1. Mg2O7V2 (C2/m): r2SCAN meta-GGA mean distance from Mg to its 6 nearest neighbours 2.104 Å
2. Mg2PbSnS4 (P2/m): r2SCAN meta-GGA mean distance from Mg to its 6 nearest neighbours 2.662 Å
3. Br8MgPb2Zn (C2/m): r2SCAN+D3(BJ) mean distance from Mg to its 6 nearest neighbours 2.712 Å, mean distance from Zn to its 6 nearest neighbours 2.660 Å
4. CaHfMgN4Zr (P2/m): HSE06 hybrid DFT mean distance from Mg to its 6 nearest neighbours 2.388 Å, mean distance from Ca to its 6 nearest neighbours 2.407 Å